PbSnF2Br2 (P4mm) | DFT (LDA) | me* 0.39 m_e